According to r²SCAN+rVV10, InAlSnO5 (#9) has a cell volume per atom of 10.8 Å³/atom. According to DFT-r2SCAN, the (213) surface of hafnium dinitride (#140) has a surface formation energy of 1.92 J/m². At the DFT-r2SCAN level, Sc5C2 (#88) shows a mass per unit volume of 3.15 g/cm³, a ΔE vs. competing phases of 17 meV atom⁻¹, a cohesive energy E_c of 5.53 eV atom⁻¹ and a total density of states (TDOS) at E_F of 0.72 per eV per atom. According to r²SCAN+rVV10, In2SiSe5 (#14) has a heat of formation of -0.59 eV atom⁻¹.